Computed values

## interstitial H near the SiO2/Si0.75Ge0.25(001) interface, with the Si0.75Ge0.25 strained to Si, within amorphous SiO2, 5.6 Å off interface 1, attached to 1 O in charge state q = +1, to 1 Si in charge state q = -1
TASK results
remark: one site in one model; one charge is only metastable; the same calculation in HSE06 missed its lab check
Et − Ev (+1/0), Si0.75Ge0.25: 0.94 eV

## interstitial H near the interface of pseudomorphic Si0.75Ge0.25 on Si(001), 1.3 Å into the Si from interface 1, bonded to 2 Si at charge +1, bonded to 1 Si at charge -1
TASK results
remark: one site in one model; the same calculation in HSE06 missed its lab check
Et − Ev (+1/-1), Si0.75Ge0.25: 0.40 eV